{"compound": "the reaction CH3CH(CH3)NCHCH* → CH3C(CH3)NCHCH* + H* on Si-terminated NiSi2(111)", "method": "harmonic transition-state theory on RPBE//rev-vdW-DF2", "log10 of the forward rate coefficient in s⁻¹ at 200 °C": -2.4, "log10 of the forward rate coefficient in s⁻¹ at 300 °C": 0.2, "log10 of the forward rate coefficient in s⁻¹ at 400 °C": 2.1, "common logarithm of the rate constant of the back reaction in s⁻¹ per site, at 300 °C and unit coverages": 11.0}
{"compound": "metathesis reaction MoF6 + SiH2Cl2 → MoHF5 + SiHCl2F in the gas phase", "method": "CCSD(T)//ωB97X-D3(BJ)", "remark": "not checked against measurements; its basis overbinds saddles with such heavy atoms, so the barrier is probably too low", "activation enthalpy at 298 K relative to the separated reactants on the singlet surface [kJ/mol]": 83.4}
{"compound": "gaseous acetylacetone (enol) (Hacac)", "system": "O atom (bonded to H and C; donating an H bond to O), isolated molecule", "method": "PBEsol ΔSCF on r2SCAN+rVV10 geometries", "binding energy E_b of the oxygen 1s level with respect to the vacuum level on a scale anchored to one measured peak [eV]": 538.72, "O 1s CLS relative to O coordinated to 2 H in an isolated H2O molecule [eV]": -1.18}
{"compound": "germanium dangling bond with two Ge neighbors and one O neighbor, near the interface between Ge(001) and GeO2", "system": "0.8 Å deep in Ge, measured from interface 1", "method": "HSE06", "remark": "one site in one model; this method failed its lab check on Si and SiC", "defect level (0/-1) above E_V of germanium [eV]": 0.25}
{"compound": "wurtzite GaN containing 8.33 at.% lutetium relative to total cations", "system": "(0001) film, +3% biaxial strain, one Ga44Lu4N48 SQS, single-domain", "method": "LDA", "remark": "not checked against measurements", "stiffness tensor element c11 [GPa]": 288, "stiffness tensor element c12 [GPa]": 100, "stiffness tensor element c13 [GPa]": 98, "stiffness tensor element c33 [GPa]": 290, "stiffness tensor element c44 [GPa]": 94}
{"compound": "acid attack by aqueous H3O⁺ on Si(OH)F2-OH that hydrolyzes its Si-O bond", "system": "3 additional explicit H₂O, etchant at 1 mol L⁻¹, associative reaction path", "method": "ωB97M-V/C-PCM//B3LYP-D4", "remark": "this method missed its lab check; probably too high, as the hydronium must stay beside the bond", "largest free energy barrier at 25 °C measured from the reactants or any preceding minimum [kJ/mol]": 65.3, "log₁₀(k_TST/s⁻¹) per bond (25 °C, [etchant] = 1 M)": 1.4}
{"compound": "Ru(0001)-(2×2) with 0.25 ML of O in hcp sites", "system": "N atom (bonded to 2 C and Hf; one of 2 alike) of intact adsorbed HfCp(NMe2)3, at a coverage of 0.99/nm²", "method": "r2SCAN+rVV10", "bond length d(N-C) [Å]": 1.45, "bond length d(N-Hf) [Å]": 2.08, "height relative to the topmost heavy atom of the surface before adsorption [Å]": 3.7}
{"compound": "amorphous In-Ga-Zn oxide (In:Ga:Zn = 1:1:2)", "system": "O atom (bonded to 2 In and 2 Zn; 3.53 Å from the defect) at an O vacancy holding one H (charge +1; as H on metal; the missing O was bonded to 2 In and 2 Zn; nearest metals Zn at 1.8 Å, In at 2.1 Å, In at 2.3 Å, Zn at 2.5 Å and In at 3.1 Å)", "method": "r2SCAN", "remark": "not checked against measurements; a learned potential made the glass; without the cell's charged background, about 0.2 eV higher per unit of positive charge; with the core hole its sign may differ", "ΔE_B(O 1s, initial state) with respect to the pristine-film O average [eV]": -0.40, "initial-state chemical shift of the O 1s XPS binding energy from the same atom's defect-free value [eV]": 0.02}
{"compound": "amorphous InGaZnO_x (In/Ga/Zn molar ratio 2/1/1)", "system": "O atom (neighbours Zn at 2.03 Å (which has 3 O), Zn at 2.04 Å (4 O), In at 2.19 Å (5 O), In at 2.23 Å (6 O); 2.52 Å from the defect) at interstitial H (charge -1; as H on metal; nearest metals Zn at 1.7 Å, In at 2.0 Å, Ga at 2.7 Å, In at 3.2 Å and In at 3.3 Å)", "method": "r2SCAN", "remark": "not checked against measurements; a learned potential made the glass; usually not the lowest form at this charge; without the cell's charged background, about 0.2 eV higher per unit of positive charge; with the core hole its sign may differ", "ΔE_B(O 1s, initial state) with respect to the pristine-film O average [eV]": -0.58, "initial-state chemical shift of the O 1s XPS binding energy from the same atom's defect-free value [eV]": -0.69}
{"compound": "the reaction Al(N(CH3)2)2* → Al(N(CH3)2)* + N(CH3)2* on Al/Sc-terminated Al3Sc(111)", "method": "rev-vdW-DF2", "remark": "this method missed its lab check", "barrier height from the adsorbed reactant to the transition state [eV]": 0.73}
{"compound": "reaction NbCl5(gas) + 13/12 Si3H8(gas) ⟶ NbSi2(solid) + 5/4 SiCl4(gas) + 13/3 H2(gas)", "method": "CCSD(T) with measured sublimation enthalpies and rev-vdW-DF2's formation energy of the solid", "reaction enthalpy ΔH at T = 298 K [eV]": -3.97}
{"compound": "perovskite-structured CaZrO3", "system": "-2% biaxial strain in the (110) film plane, Pnma symmetry, pseudocubic axes a ≤ b, one domain, cell shape and volume fixed, 0 K", "method": "r2SCAN+rVV10 with PBEsol's Born charges and ε∞", "remark": "not checked against measurements", "⟨ε_s⟩": 30.8, "static dielectric constant perpendicular to the film": 29.3, "ε_s along a": 28.6, "static permittivity in the b direction": 28.6, "static relative permittivity along the c axis": 35.1}